Calculations on the gas-phase dissociation MoCl3(NCMe) → MoCl2(NCMe) + Cl (NCMe: acetonitrile) with ωB97M-V//ωB97X-D3(BJ) (remark: not checked against measurements) yield an energy required to break the bond at T = 0 K of 3.12 eV. With PBE0-D3(BJ)//ωB97X-D3(BJ), we obtain for gas-phase InCl2(OH) fragmentation yielding InCl2 and OH (remark: not checked against measurements) an energy required to break the bond at T = 0 K of 3.31 eV.